DFT results

SrMg2PtGa, (100) film, about 9 Å thick by AM05 => D(E) averaged from about 0.2 eV below to about 0.2 eV above EF 0.523 states/eV per atom
PtRhRu2 (space group #99), neutral ruthenium vacancy defect (next to 4 Rh and 8 Ru), 32-atom cell, from the pure elements by DFT (r2SCAN) => defect formation energy 2.62 eV
Y5Ni2Bi (space group Fmmm), neutral Ni-on-Y antisite (14-fold site), 32-atom cell by DFT (r2SCAN) => D(E) averaged from about 0.4 eV below to about 0.4 eV above EF 0.898 states/eV per atom
Cu3FrS2 (space group #164), neutral native sulfur interstitial, 36-atom cell by hybrid DFT (HSE06) => computed largest energy gap near the Fermi level 2.057 eV, computed energy gap between occupied and unoccupied states 0.872 eV
AgNaF4 (space group #140), neutral sodium vacancy defect, 24-atom cell by DFT (LDA) (remark: doubtful: the moment doesn't fit the electron count, so bands are partly filled on this k-mesh) => net spin magnetization integrated over the cell 0.776 Bohr magnetons, largest on-site spin moment 0.076 Bohr magnetons
InHf4C2Sb, (11-20)-oriented slab, about 8 Å thick (on the ordered crystal's own axes), with As for the outermost Sb by N12 => E_vac − EF 3.35 eV
PbSbO2I (space group P21/m) by DFT (PBEsol) => lattice parameter along the a axis 7.432 angstrom, b-axis length 4.162 angstrom, c 7.834 angstrom, density 6.873 g/cc, average nearest-neighbor distance ⟨dNN⟩ 2.349 angstrom, lattice parameter β (conventional cell) 103.4 degrees
Mo8Ta(110) surface (space group #139), 6.7 Å film by HISS (remark: doubtful: it includes the strain energy of another functional's geometry) => surface energy σ 3.66 J/m²
Al7AuSr2 (space group #99), neutral native gold interstitial, 40-atom cell by optB88-vdW => D(E) averaged from about 0.4 eV below to about 0.4 eV above EF 0.314 states/eV per atom
Th3N4 (space group R-3m), neutral N interstitial, 28-atom cell, N-rich by MACE-MPA-0 (machine-learned potential) => defect formation energy 1.72 eV
InPdZrLi (space group #216), neutral zirconium-on-lithium antisite defect, 32-atom cell by r2SCAN+D3(BJ) => net spin magnetization integrated over the cell 3 Bohr magnetons, largest on-site spin moment 1.171 Bohr magnetons
PtCo3(100) surface (space group #139), 5.4 Å film by MEAM (force field) => surface energy σ 2.30 J/m²
NiAg8 (space group I4/mmm) by PET-OMat-S (machine-learned potential) => frequency of the lowest Γ-point optical mode (negative values denote imaginary frequencies) 78.51 cm^-1
ScIrRh6 (space group Fm-3m) by WC => D(E) averaged from about 0.4 eV below to about 0.4 eV above EF 0.927 states/eV per atom
Zn2NiFe (space group #99), neutral iron-on-zinc antisite defect (next to 4 Ni and 8 Zn), 32-atom cell, from the pure elements by MACE-MPA-0 (machine-learned potential) => defect formation energy 0.45 eV
Zr3Ir2PdAl3 (space group P-62m), (10-10) surface, 12.3 Å film by DFT (r2SCAN) => D(E) averaged from about 0.2 eV below to about 0.2 eV above EF 0.633 states/eV per atom